First-principles data

Within DFT-PBEsol, the band of the antisymmetric deformation of CH3 bonded to Si (10 modes per cell) at the reacting site after the step O-H* + SiMe3(NMe2) → O-SiMe3* + HNMe2 on α-cristobalite SiO2(101) with 2.4 OSiMe3 and 2.4 OH per nm² (1.6 nm² cell) (remark: not checked against measurements; one of several forms of this termination; the product may have lower forms) is found to have an infrared intensity (per cell, field normal to the surface) of 9.1 km/mol. Within DFT-PBEsol, the band of the bend of CH bonded to two C and Ru (the 5th highest in wavenumber of 7 such; one mode per cell) at the reacting site after the step Ru(chd)(CO)3 → Ru(chd)(CO)2* + CO (chd = 1,3-cyclohexadiene) on β-Si3N4(0001) surface terminated with 6.0 NH2 and 6.0 NH per nm² (1.5 nm² per periodic cell) (remark: not checked against measurements; the product may have lower forms) is found to have an infrared intensity (per cell, field normal to the surface) of 0.3 km/mol.